compound & case & method & remark & ⁷¹Ga NMR quadrupolar coupling parameter C_Q [MHz] \\
\hline
amorphous Ga-Zn oxide (Ga:Zn = 5:1) & Ga atom (bonded to 4 O; 3.07 Å from the defect) at interstitial H (charge +1; as a hydroxyl; nearest metals Ga at 2.3 Å, Ga at 2.4 Å, Ga at 2.6 Å, Zn at 2.6 Å and Ga at 3.1 Å) & LAK on r2SCAN geometries & such values missed their lab check; a learned potential made the glass; the sign means little, as η is near 1 & -9.5 \\